DFT results

AgBiP$_{2}$Se$_{6}$ (P312)
functional: G₀W₀@r2SCAN (with r2SCAN's spin-orbit coupling added)
computed direct QP gap (G₀W₀+SOC): 1.81 eV
lowest direct bandgap relative to the fundamental bandgap (one-shot GW with spin-orbit interaction): 0.00 eV

LiFeInWO6 (P1), temperature: 300
functional: Boltzmann equation in r2SCAN+U
remark: without scattering by spins
r2SCAN+U direction-averaged lattice thermal conductivity κ$_{L}$ at 300 K: 4.60 W m-1 K-1
κ$_{lat}$ along the lowest-conductivity axis (T = 300 K, BTE, r²SCAN+U): 4.27 W m-1 K-1
lattice thermal conductivity anisotropy κ$_{max}$/κ$_{min}$ at 300 K (r2SCAN+U, BTE): 1.19

Mg4V6N12Te (I-43m)
functional: first-order quasi-harmonic phonons in HSE06 (with r2SCAN's k-mesh correction)
HSE06 volume at 300 K including vibrational effects: 15.50 Å3/atom
fraction of the positive contribution to thermal expansion canceled by modes with negative Grüneisen parameters at 300 K (HSE06): 20 %

Sc$_{3}$HfN$_{4}$ (Pm$\bar{3}$m)
functional: r2SCAN
volume: 11.4 Å3/atom

Ga$_{2}$GeO$_{5}$ (P2/m)
functional: r2SCAN
enthalpy of formation: -1.98 eV atom⁻¹

ZnPt2O5 (Pmn21)
functional: r2SCAN
maximum directional lattice thermal conductivity at 300 K from the Boltzmann transport equation with r2SCAN: 60.08 W m-1 K-1

RbNaMgCl4 (Pnma), temperature: 300
functional: r2SCAN
κ$_{L}$ along c at 300 K (r2SCAN-BTE): 0.70 W m-1 K-1

CuAu-ordered InAlAs2 (P-4m2), (112) surface
functional: r2SCAN+rVV10
E$_{vac}$ − E$_{VBM}$: 5.41 eV